Computed values

InGaZnO4 (No. 10), Li atom occupying a Zn lattice site next to a Sn atom occupying an In lattice site, ordered cation arrangement, most stable geometry at each charge q by DFT-HSE06 (remark: the pair may not be bound; the supercell may bias an open shell's anisotropy; a charge isn't stable at this strain; not checked against measurements) => change in defect formation energy at -2% biaxial strain in the (001) plane for charge state +1, with the Fermi level at the VBM -135 meV
rhombohedral LaAlO3 (R-3c), vacancy of Al, in its lowest form at each charge by DFT-HSE06 (remark: rough, as the host's stress is far from linear; it may have changed its form; not checked against measurements) => change in defect formation energy at -2% biaxial strain in the (001) plane for charge state -3, with the Fermi level at the VBM 205 meV
beta-Ga2O3 (No. 12), Ti atom occupying a Ga lattice site next to a native O interstitial, charge-state-specific ground-state geometry by DFT-HSE06 (remark: it may have changed its form; not checked against measurements) => change in defect formation energy at -2% biaxial strain in the (001) plane for charge state -1, with the Fermi level at the VBM 362 meV
NiSi2 (Fm-3m), S on Ni's site by DFT-PBEsol (remark: it may have changed its form; not checked against measurements) => E_f(ε) − E_f(0) for biaxial strain ε = -2% in the (001) plane 209 meV
zincite (ZnO), As atom occupying an O lattice site, charge-state-specific ground-state geometry by DFT-HSE06 (remark: it may have changed its form; not checked against measurements) => change in defect formation energy at -2% biaxial strain in the (001) plane for charge state +1, with the Fermi level at the VBM 223 meV
wurtzite AlN, As atom occupying a N lattice site, charge-state-specific ground-state geometry by DFT-HSE06 (remark: the spin is unsure; it may have changed its form; not checked against measurements) => change in defect formation energy at -2% biaxial strain in the (001) plane for charge state +2, with the Fermi level at the VBM 288 meV
anatase TiO2, Bi atom occupying a Ti lattice site, charge-state-specific ground-state geometry by DFT-HSE06 (remark: it may have changed its form; not checked against measurements) => change in defect formation energy at -2% biaxial strain in the (001) plane for charge state -1, with the Fermi level at the VBM 437 meV
4H-SiC, H in an interstitial position next to O in an interstitial position, charge-state-specific ground-state geometry by DFT-HSE06 (remark: it may have changed its form; not checked against measurements) => change in defect formation energy at -2% biaxial strain in the (001) plane for charge state -1, with the Fermi level at the VBM 671 meV
β-Si3N4 (No. 176), native N interstitial, charge-state-specific ground-state geometry by DFT-HSE06 (remark: it may have changed its form; not checked against measurements) => change in defect formation energy at -2% biaxial strain in the (001) plane for charge state -1, with the Fermi level at the VBM 122 meV, change in defect formation energy at +2% biaxial strain in the (001) plane for charge state -1, with the Fermi level at the VBM -707 meV
rutile SnO2 (No. 136), O vacancy defect, charge-state-specific ground-state geometry by DFT-HSE06 (remark: the supercell may bias an open shell's anisotropy; a charge isn't stable at this strain; not checked against measurements) => change in defect formation energy at -2% biaxial strain in the (001) plane for charge state +1, with the Fermi level at the VBM -37 meV
wurtzite GaN (P63mc), F on N's site next to interstitial F, in its lowest form at each charge by DFT-HSE06 (remark: it may have changed its form; not checked against measurements) => change in defect formation energy at -2% biaxial strain in the (001) plane for charge state +1, with the Fermi level at the VBM 560 meV
monoclinic ZrO2 (P21/c), Mg on Zr's site next to interstitial H, in its lowest form at each charge by DFT-HSE06 (remark: the pair may not be bound; it may have changed its form; not checked against measurements) => change in defect formation energy at -2% biaxial strain in the (001) plane for charge state -3, with the Fermi level at the VBM 364 meV